Simulation summary

formula & system & functional & remark & result \\
\hline
wurtzite AlN with Mg on 4.17% of the cation sites and Sn on 4.17% of the cation sites & stress-free, one quasi-random Al44Mg2Sn2N48 cell, single domain & PBEsol & not checked against measurements & piezoelectric modulus e$_{33}$ 1.60 C m⁻²; piezoelectric modulus e$_{31}$ -0.65 C m⁻²; piezoelectric modulus e$_{15}$ -0.36 C m⁻²; e$_{31}$,f -1.15 C m⁻² \\
wurtzite ZnO doped with 41.7% Be on the cation sites & zero stress, one Zn$_{28}$Be$_{20}$O$_{48}$ special quasirandom structure (SQS), single-domain & LDA & not checked against measurements & piezoelectric modulus e$_{33}$ 0.92 C m⁻²; piezoelectric modulus e$_{31}$ -0.56 C m⁻²; piezoelectric modulus e$_{15}$ -0.40 C m⁻²; e$_{31}$,f -0.94 C m⁻² \\
yttrium- and silicon-doped Pca2_1 HfO$_{2}$ with the two dopants on 6.25% and 3.12% of the cation sites respectively and 1.56% of the O sites vacant for charge compensation & mechanically free, single Hf$_{29}$Y$_{2}$SiO$_{63}$ SQS, monodomain, long axis as 1, polarization as 3, sign of P taken from the fluorite reference & HSE06 & not checked against measurements & piezoelectric modulus e$_{33}$ -0.88 C m⁻²; piezoelectric modulus e$_{31}$ -1.22 C m⁻²; piezoelectric modulus e$_{32}$ -1.00 C m⁻²; piezoelectric modulus e$_{15}$ -0.11 C m⁻²; piezoelectric modulus e$_{24}$ 0.55 C m⁻² \\
Pca2₁ ZrO$_{2}$ with 3.12% Mg on cation sites, compensated by vacancies on 1.56% of O sites & ε$_{biax}$ = +3%, (111) film, one Zr$_{31}$MgO$_{63}$ SQS, monodomain, axes: 1 long, 3 along P (P = 0 in fluorite) & LDA & not checked against measurements; the polar phase is strongly distorted & piezoelectric modulus e$_{33}$ -0.96 C m⁻²; piezoelectric modulus e$_{31}$ -0.35 C m⁻²; piezoelectric modulus e$_{32}$ -1.77 C m⁻²; piezoelectric modulus e$_{15}$ -0.03 C m⁻²; piezoelectric modulus e$_{24}$ 1.15 C m⁻² \\
wurtzite AlN in which Ca replaces 6.25% of the cations and 2.08% of the N sites are left vacant for charge compensation & zero stress, one Al$_{45}$Ca$_{3}$N$_{47}$ special quasirandom structure (SQS), single-domain & r²SCAN & not checked against measurements & piezoelectric modulus e$_{33}$ 2.18 C m⁻²; piezoelectric modulus e$_{31}$ -0.30 C m⁻²; piezoelectric modulus e$_{15}$ -0.32 C m⁻²; e$_{31}$,f -0.95 C m⁻² \\
polar Pca2₁ Hf$_{0.5}$Zr$_{0.5}$O$_{2}$ with cation-site Y and anion-site F fractions of 6.25% and 3.12% respectively & mechanically free, single Hf$_{15}$Zr$_{15}$Y$_{2}$O$_{62}$F$_{2}$ SQS, monodomain, long axis as 1, polarization as 3, sign of P taken from the fluorite reference & r2SCAN+rVV10 & not checked against measurements & piezoelectric modulus e$_{33}$ -1.45 C m⁻²; piezoelectric modulus e$_{31}$ -1.50 C m⁻²; piezoelectric modulus e$_{32}$ -1.59 C m⁻²; piezoelectric modulus e$_{15}$ -0.23 C m⁻²; piezoelectric modulus e$_{24}$ 0.66 C m⁻² \\
noncentrosymmetric orthorhombic Pca2₁ polymorph of Hf$_{0.25}$Zr$_{0.75}$O$_{2}$ & mechanically free, single Zr$_{24}$Hf$_{8}$O$_{64}$ SQS, monodomain, long axis as 1, polarization as 3, sign of P taken from the fluorite reference & r²SCAN & not checked against measurements & piezoelectric modulus e$_{33}$ -1.43 C m⁻²; piezoelectric modulus e$_{31}$ -1.90 C m⁻²; piezoelectric modulus e$_{32}$ -1.78 C m⁻²; piezoelectric modulus e$_{15}$ -0.30 C m⁻²; piezoelectric modulus e$_{24}$ 0.71 C m⁻² \\
wurtzite AlN co-doped with Be (4.17% of cation sites) and Zr (4.17% of cation sites) & zero stress, one Al$_{44}$Be$_{2}$Zr$_{2}$N$_{48}$ special quasirandom structure (SQS), single-domain & PBEsol & not checked against measurements & piezoelectric modulus e$_{33}$ 1.75 C m⁻²; piezoelectric modulus e$_{31}$ -0.64 C m⁻²; piezoelectric modulus e$_{15}$ -0.33 C m⁻²; e$_{31}$,f -1.25 C m⁻² \\
wurtzite GaN with Zn on 33.3% of the cation sites and Nb on 16.7% of the cation sites & stress-free, one quasi-random Ga24Zn16Nb8N48 cell, single domain & r2SCAN+rVV10 & not checked against measurements & piezoelectric modulus e$_{33}$ 1.47 C m⁻²; piezoelectric modulus e$_{31}$ -0.42 C m⁻²; piezoelectric modulus e$_{15}$ -0.17 C m⁻²; e$_{31}$,f -1.04 C m⁻² \\
wurtzite ZnO doped with 50% Mg on the cation sites & (0001) film, +1% epitaxial strain, one Zn$_{24}$Mg$_{24}$O$_{48}$ SQS supercell, single-domain state & LDA & not checked against measurements & piezoelectric modulus e$_{33}$ 1.79 C m⁻²; piezoelectric modulus e$_{31}$ -0.65 C m⁻²; piezoelectric modulus e$_{15}$ -0.43 C m⁻²; e$_{31}$,f -1.88 C m⁻² \\
noncentrosymmetric orthorhombic Pca2₁ polymorph of Hf$_{0.5}$Zr$_{0.5}$O$_{2}$ & ε$_{biax}$ = +1%, (111) film, one Hf$_{16}$Zr$_{16}$O$_{64}$ SQS, monodomain, axes: 1 long, 3 along P (P = 0 in fluorite) & LDA & not checked against measurements & piezoelectric modulus e$_{33}$ -1.49 C m⁻²; piezoelectric modulus e$_{31}$ -1.45 C m⁻²; piezoelectric modulus e$_{32}$ -1.53 C m⁻²; piezoelectric modulus e$_{15}$ -0.22 C m⁻²; piezoelectric modulus e$_{24}$ 0.75 C m⁻² \\
wurtzite Al$_{0.83}$Sc$_{0.17}$N doped with 4.17% In on the cation sites & zero stress, one Al$_{38}$Sc$_{8}$In$_{2}$N$_{48}$ special quasirandom structure (SQS), single-domain & HSE06 & not checked against measurements & piezoelectric modulus e$_{33}$ 1.87 C m⁻²; piezoelectric modulus e$_{31}$ -0.67 C m⁻²; piezoelectric modulus e$_{15}$ -0.31 C m⁻²; e$_{31}$,f -1.47 C m⁻² \\
Pca2₁ Hf$_{0.5}$Zr$_{0.5}$O$_{2}$ with 12.5% Sc on cation sites, compensated by vacancies on 3.12% of O sites & ε$_{biax}$ = -2%, (001) film, one Hf$_{14}$Zr$_{14}$Sc$_{4}$O$_{62}$ SQS, monodomain, axes: 1 long, 3 along P (P = 0 in fluorite) & PBEsol & not checked against measurements; the polar phase is strongly distorted; functionals disagree widely & piezoelectric modulus e$_{33}$ 0.86 C m⁻² \\
La,Nb-codoped polar orthorhombic ZrO$_{2}$ (Pca2₁) with 6.25% La and 6.25% Nb on the cation sites & mechanically free, single Zr$_{28}$La$_{2}$Nb$_{2}$O$_{64}$ SQS, monodomain, long axis as 1, polarization as 3, sign of P taken from the fluorite reference & HSE06 & not checked against measurements & piezoelectric modulus e$_{33}$ -1.69 C m⁻²; piezoelectric modulus e$_{31}$ -2.66 C m⁻²; piezoelectric modulus e$_{32}$ -1.93 C m⁻²; piezoelectric modulus e$_{15}$ -0.40 C m⁻²; piezoelectric modulus e$_{24}$ 0.70 C m⁻² \\
wurtzite AlN with Sc on 16.7% of the cation sites & stress-free, one quasi-random Al40Sc8N48 cell, single domain & LDA & - & piezoelectric modulus e$_{33}$ 2.18 C m⁻²; piezoelectric modulus e$_{31}$ -0.75 C m⁻²; piezoelectric modulus e$_{15}$ -0.32 C m⁻²; e$_{31}$,f -1.82 C m⁻² \\
polar orthorhombic (Pca21) ZrO2 with Ga on 6.25% of the cation sites and compensating vacancies on 1.56% of the O sites & (111) film at +2% biaxial strain, one quasi-random Zr30Ga2O63 cell, single domain, axis 1 the long one and 3 along the polarization as counted from fluorite & PBEsol & not checked against measurements & piezoelectric modulus e$_{33}$ -1.48 C m⁻²; piezoelectric modulus e$_{31}$ -2.34 C m⁻²; piezoelectric modulus e$_{32}$ -2.67 C m⁻²; piezoelectric modulus e$_{15}$ -0.30 C m⁻²; piezoelectric modulus e$_{24}$ 1.08 C m⁻² \\
HfO$_{2}$, polar orthorhombic Pca21 structure, O sublattice 3.12% vacant with no charge compensation & monodomain (111) film under 0% biaxial epitaxial strain, Hf$_{32}$O$_{62}$ cell, long axis along 1, polarization (relative to fluorite) along 3 & r2SCAN+rVV10 & not checked against measurements & piezoelectric modulus e$_{33}$ -1.65 C m⁻²; piezoelectric modulus e$_{31}$ -1.41 C m⁻²; piezoelectric modulus e$_{32}$ -1.41 C m⁻²; piezoelectric modulus e$_{15}$ -0.19 C m⁻²; piezoelectric modulus e$_{24}$ 0.65 C m⁻² \\
Si,Ce-codoped polar orthorhombic HfO$_{2}$ (Pca2₁) with 6.25% Si and 6.25% Ce on the cation sites & mechanically free, single Hf$_{28}$Si$_{2}$Ce$_{2}$O$_{64}$ SQS, monodomain, long axis as 1, polarization as 3, sign of P taken from the fluorite reference & LDA & not checked against measurements & piezoelectric modulus e$_{33}$ -1.87 C m⁻²; piezoelectric modulus e$_{31}$ -1.24 C m⁻²; piezoelectric modulus e$_{32}$ -1.69 C m⁻²; piezoelectric modulus e$_{15}$ -0.09 C m⁻²; piezoelectric modulus e$_{24}$ 0.91 C m⁻² \\
wurtzite ZnO doped with 25% Be on the cation sites & zero stress, one Zn$_{36}$Be$_{12}$O$_{48}$ special quasirandom structure (SQS), single-domain & HSE06 & not checked against measurements; functionals disagree widely & piezoelectric modulus e$_{33}$ 0.64 C m⁻² \\
Pca2₁ Hf$_{0.5}$Zr$_{0.5}$O$_{2}$ with 12.5% Er on cation sites, compensated by vacancies on 3.12% of O sites & mechanically free, single Hf$_{14}$Zr$_{14}$Er$_{4}$O$_{62}$ SQS, monodomain, long axis as 1, polarization as 3, sign of P taken from the fluorite reference & PBEsol & not checked against measurements; functionals disagree widely & piezoelectric modulus e$_{33}$ -0.61 C m⁻² \\
wurtzite AlN doped with La (8.33% of all cation sites), with the dopants filling adjacent c-planes in sequence & no external stress, supercell composition Al$_{44}$La$_{4}$N$_{48}$, one polar domain & r²SCAN & not checked against measurements & piezoelectric modulus e$_{33}$ 1.54 C m⁻²; piezoelectric modulus e$_{31}$ -0.52 C m⁻²; piezoelectric modulus e$_{15}$ -0.47 C m⁻²; e$_{31}$,f -1.02 C m⁻² \\
polar orthorhombic (Pca21) ZrO2 & (111) film at -2% biaxial strain, single domain, axis 1 the long one and 3 along the polarization as counted from fluorite & r2SCAN+rVV10 & not checked against measurements & piezoelectric modulus e$_{33}$ -2.21 C m⁻²; piezoelectric modulus e$_{31}$ -1.28 C m⁻²; piezoelectric modulus e$_{32}$ -2.08 C m⁻²; piezoelectric modulus e$_{15}$ -0.17 C m⁻²; piezoelectric modulus e$_{24}$ 0.75 C m⁻² \\